Computed values

Crystal	Case	Method	Remark	Result
gaseous RhCl(PF3)2⁻	doublet, anion of: chlorobis(trifluorophosphine)rhodium	ωB97X-D3(BJ)	-	Hirshfeld charge on the Rh atom -0.06 e; Hirshfeld charge on the Cl atom -0.49 e; Hirshfeld charge on each trifluorophosphine ligand -0.23 e; Hirshfeld spin population on the Rh atom 0.64; Hirshfeld spin population on the Cl atom 0.09; Hirshfeld spin population on each trifluorophosphine ligand 0.14
gaseous RhH3⁺	doublet, rearranged, cation of: rhodium trihydride	ωB97X-D3(BJ)	-	Hirshfeld charge on the Rh atom 0.78 e; least positive Hirshfeld charge on one H atom 0.04 e; most positive Hirshfeld charge on one H atom 0.09 e; Hirshfeld spin population on the Rh atom 0.99; lowest Hirshfeld spin population on one H atom -0.02; highest Hirshfeld spin population on one H atom 0.01
gaseous Rh(NH3)	name: amminerhodium	ωB97X-D3(BJ)	-	Hirshfeld charge on the Rh atom -0.19 e; Hirshfeld charge on the ammine ligand 0.19 e; Hirshfeld spin population on the Rh atom 1.01; Hirshfeld spin population on the ammine ligand -0.01
gaseous RhCp(CNMe)	name: (cyclopentadienyl)(methyl isocyanide)rhodium	ωB97X-D3(BJ)	a ground state's spin is unsure	Hirshfeld charge on the Rh atom 0.15 e; Hirshfeld charge on the cyclopentadienyl ligand -0.22 e; Hirshfeld charge on the methyl isocyanide ligand 0.07 e; Hirshfeld spin population on the Rh atom 1.52; Hirshfeld spin population on the cyclopentadienyl ligand 0.36; Hirshfeld spin population on the methyl isocyanide ligand 0.12
gaseous Rh(Me-amd)2⁺	singlet, cation of: bis(N,N'-dimethylacetamidinato)rhodium	ωB97X-D3(BJ)	a ground state's spin is unsure	Hirshfeld charge on the Rh atom 0.44 e; Hirshfeld charge on each N,N'-dimethylacetamidinato ligand 0.28 e
gaseous RhHCl⁺	triplet, rearranged, cation of: chlorohydridorhodium	ωB97X-D3(BJ)	-	Hirshfeld charge on the Rh atom 0.71 e; Hirshfeld charge on the H atom 0.19 e; Hirshfeld charge on the Cl atom 0.10 e; Hirshfeld spin population on the Rh atom 1.96; Hirshfeld spin population on the H atom 0.00; Hirshfeld spin population on the Cl atom 0.04
gaseous Rh(NH2)3	name: triamidorhodium	ωB97X-D3(BJ)	-	Hirshfeld charge on the Rh atom 0.37 e; Hirshfeld charge on each amido ligand -0.12 e
gaseous RhCp(PMe3)	name: (cyclopentadienyl)(trimethylphosphine)rhodium	ωB97X-D3(BJ)	a ground state's spin is unsure	Hirshfeld charge on the Rh atom 0.09 e; Hirshfeld charge on the cyclopentadienyl ligand -0.24 e; Hirshfeld charge on the trimethylphosphine ligand 0.15 e; Hirshfeld spin population on the Rh atom 1.54; Hirshfeld spin population on the cyclopentadienyl ligand 0.35; Hirshfeld spin population on the trimethylphosphine ligand 0.11
gaseous RhMeF2⁻	doublet, anion of: difluoro(methyl)rhodium	ωB97X-D3(BJ)	-	Hirshfeld charge on the Rh atom 0.17 e; Hirshfeld charge on the methyl ligand -0.27 e; Hirshfeld charge on each F atom -0.45 e; Hirshfeld spin population on the Rh atom 0.92; Hirshfeld spin population on the methyl ligand -0.03; Hirshfeld spin population on each F atom 0.05
gaseous RhBr(CO)	name: bromo(carbonyl)rhodium	ωB97X-D3(BJ)	-	Hirshfeld charge on the Rh atom 0.40 e; Hirshfeld charge on the Br atom -0.38 e; Hirshfeld charge on the carbonyl ligand -0.02 e; Hirshfeld spin population on the Rh atom 1.94; Hirshfeld spin population on the Br atom 0.04; Hirshfeld spin population on the carbonyl ligand 0.02
gaseous Rh(SiH3)(CO)2⁻	doublet, anion of: dicarbonyl(silyl)rhodium	ωB97X-D3(BJ)	-	Hirshfeld charge on the Rh atom -0.13 e; Hirshfeld charge on the silyl ligand -0.36 e; Hirshfeld charge on each carbonyl ligand -0.26 e; Hirshfeld spin population on the Rh atom 0.40; Hirshfeld spin population on the silyl ligand 0.10; Hirshfeld spin population on each carbonyl ligand 0.25
gaseous RhOI⁻	quartet, anion of: iodooxorhodium	ωB97X-D3(BJ)	-	Hirshfeld charge on the Rh atom 0.05 e; Hirshfeld charge on the O atom -0.51 e; Hirshfeld charge on the I atom -0.54 e; Hirshfeld spin population on the Rh atom 2.06; Hirshfeld spin population on the O atom 0.83; Hirshfeld spin population on the I atom 0.11
gaseous Rh(Me-amd)(CO)⁺	doublet, cation of: carbonyl(N,N'-dimethylacetamidinato)rhodium	ωB97X-D3(BJ)	-	Hirshfeld charge on the Rh atom 0.46 e; Hirshfeld charge on the N,N'-dimethylacetamidinato ligand 0.43 e; Hirshfeld charge on the carbonyl ligand 0.11 e; Hirshfeld spin population on the Rh atom 0.52; Hirshfeld spin population on the N,N'-dimethylacetamidinato ligand 0.49; Hirshfeld spin population on the carbonyl ligand -0.01
gaseous Rh(cod)	name: (1,5-cyclooctadiene)rhodium	ωB97X-D3(BJ)	-	Hirshfeld charge on the Rh atom 0.22 e; Hirshfeld charge on the 1,5-cyclooctadiene ligand -0.22 e; Hirshfeld spin population on the Rh atom 0.86; Hirshfeld spin population on the 1,5-cyclooctadiene ligand 0.14
gaseous RhH⁻	doublet, anion of: rhodium monohydride	ωB97X-D3(BJ)	-	Hirshfeld charge on the Rh atom -0.78 e; Hirshfeld charge on the H atom -0.22 e; Hirshfeld spin population on the Rh atom 1.00; Hirshfeld spin population on the H atom 0.00
gaseous Rh(EtCp)(cod)⁻	doublet, anion of: (1,5-cyclooctadiene)(ethylcyclopentadienyl)rhodium	ωB97X-D3(BJ)	the ion is at best metastable	Hirshfeld charge on the Rh atom 0.33 e; Hirshfeld charge on the ethylcyclopentadienyl ligand -0.62 e; Hirshfeld charge on the 1,5-cyclooctadiene ligand -0.71 e; Hirshfeld spin population on the Rh atom 0.71; Hirshfeld spin population on the ethylcyclopentadienyl ligand 0.17; Hirshfeld spin population on the 1,5-cyclooctadiene ligand 0.12
gaseous RhCp(CO)(PF3)⁻	doublet, anion of: carbonyl(cyclopentadienyl)(trifluorophosphine)rhodium	ωB97X-D3(BJ)	-	Hirshfeld charge on the Rh atom 0.11 e; Hirshfeld charge on the cyclopentadienyl ligand -0.54 e; Hirshfeld charge on the carbonyl ligand -0.28 e; Hirshfeld charge on the trifluorophosphine ligand -0.29 e; Hirshfeld spin population on the Rh atom 0.49; Hirshfeld spin population on the cyclopentadienyl ligand 0.23
gaseous RhFCl⁻	triplet, anion of: chlorofluororhodium	ωB97X-D3(BJ)	-	Hirshfeld charge on the Rh atom -0.04 e; Hirshfeld charge on the F atom -0.47 e; Hirshfeld charge on the Cl atom -0.49 e; Hirshfeld spin population on the Rh atom 1.80; Hirshfeld spin population on the F atom 0.10; Hirshfeld spin population on the Cl atom 0.11
gaseous Rh(CNMe)⁺	triplet, cation of: (methyl isocyanide)rhodium	ωB97X-D3(BJ)	-	Hirshfeld charge on the Rh atom 0.69 e; Hirshfeld charge on the methyl isocyanide ligand 0.31 e; Hirshfeld spin population on the Rh atom 1.94; Hirshfeld spin population on the methyl isocyanide ligand 0.06
gaseous RhCp(CO)(OH2)⁺	doublet, cation of: aqua(carbonyl)(cyclopentadienyl)rhodium	ωB97X-D3(BJ)	-	Hirshfeld charge on the Rh atom 0.39 e; Hirshfeld charge on the cyclopentadienyl ligand 0.28 e; Hirshfeld charge on the carbonyl ligand 0.09 e; Hirshfeld charge on the aqua ligand 0.25 e; Hirshfeld spin population on the Rh atom 0.63; Hirshfeld spin population on the cyclopentadienyl ligand 0.29